DFT results

Q: What does r²SCAN+rVV10 give for Na5USe5 (C2/m, no. 12)?
A: The magnetic moment per atom is 0.00 Bohr magnetons per atom.